Simulation summary

r²SCAN molecular dynamics gives a primary knock-on antimony atom in Sb<sub>2</sub>Te<sub>3</sub> (tetradymite structure, primary knock-on atom coordinated by 6 Te, 140-atom simulation cell at 0 K with the r2SCAN+rVV10 lattice, Miller-Bravais recoil direction [-0.84 1 -0.16 -0.28], 14° from the nearest bond direction, straight-line path passing 0.8 Å from the Te atom 3.1 Å ahead, single 10.9 eV recoil event) a recoil atom kinetic energy after 7.9 fs of 10.69 eV, a recoil atom kinetic energy after 10.64 fs of 10.49 eV, a recoil atom kinetic energy after 16.19 fs of 9.80 eV, a recoil atom kinetic energy after 25.08 fs of 7.29 eV, a recoil atom kinetic energy after 36.42 fs of 2.61 eV and a recoil atom kinetic energy after 53.99 fs of 0.99 eV. r²SCAN molecular dynamics gives a recoiling P atom in GaP (F-43m) (bonded to 4 Ga, 144-atom cell at 0 K, kicked about 3° off [-1-1-1], 3° from pointing at a bonded neighbour, on a line that passes 0.1 Å from the Ga atom 2.4 Å ahead, one trajectory after a recoil of 14.3 eV) (remark: the pseudopotentials are a few % off in the closest collision) a recoil atom kinetic energy after 433.7 fs of 0.00 eV and a recoil atom kinetic energy after 651.13 fs of 0.02 eV. r²SCAN molecular dynamics gives a primary knock-on tungsten atom in WSe<sub>2</sub> (2H polytype, bonded to 6 Se, 150-atom supercell at 0 K, r2SCAN+rVV10 lattice, recoil along [-1 0.52 0.48 0.11], 36° off a bond direction, passing 0.9 Å from the W atom 3.2 Å ahead, single trajectory at 51.4 eV recoil) a recoil atom kinetic energy after 93.1 fs of 1.75 eV, a recoil atom kinetic energy after 145.42 fs of 1.76 eV, a recoil atom kinetic energy after 210.86 fs of 0.55 eV, a recoil atom kinetic energy after 317.23 fs of 0.71 eV, a recoil atom kinetic energy after 469.17 fs of 0.34 eV and a recoil atom kinetic energy after 703.79 fs of 0.42 eV. r²SCAN molecular dynamics gives a primary knock-on oxygen atom in InGaZnO<sub>4</sub> (layered, Ga/Zn-ordered, axes b < a < c, PKA bonded to 1 Ga and 3 In, 182-atom supercell, 0 K, recoil ~3° off [100], 62° from the closest bond direction, impact parameter 0.9 Å to the In atom 3.9 Å ahead, single trajectory, recoil energy 14.3 eV) (remark: may be off, as a trajectory didn't conserve energy well) a recoil atom kinetic energy after 28.67 fs of 3.16 eV, a recoil atom kinetic energy after 41.55 fs of 1.59 eV, a recoil atom kinetic energy after 63 fs of 0.64 eV, a recoil atom kinetic energy after 95.78 fs of 0.12 eV, a recoil atom kinetic energy after 140.78 fs of 0.08 eV and a recoil atom kinetic energy after 208.27 fs of 0.01 eV.